Simulation summary

[PBEsol] tetragonal AgZn₂InSe₄ in I-42m, temperature: 300: lattice thermal conductivity along the most conductive direction at 300 K from the Boltzmann transport equation with PBEsol = 3.07 W/mK, orientation-averaged κph at 300 K with all elements monoisotopic, from PBEsol Boltzmann transport = 3.04 W/mK, τ_4ph⁻¹/τ_tot⁻¹ of heat-carrying modes (300 K, BTE, PBEsol) = 23.2 %, phonon mean free path at 50% cumulative lattice thermal conductivity at 300 K (BTE, PBEsol) = 87.9 nm, lattice thermal conductivity along the a axis at 300 K from the Boltzmann transport equation with the PBEsol functional = 3.07 W/mK, κph,b (300 K, PBEsol BTE) = 3.07 W/mK
[PBE0] monoclinic HfZrO₄ in P2₁/c: calculated VBM–CBM gap = 6.2 eV
[r2SCAN+DMFT at 600 K with a fixed double counting, paramagnetic, from the conductivity under 0.5 eV] τ-Nb₂Co₂₁B₆: DMFT plasma frequency from the optical conductivity below 0.5 eV = 4.66 eV
[r2SCAN] monoclinic LaAu₂Al₃ in C2/m: compression modulus = 103 GPa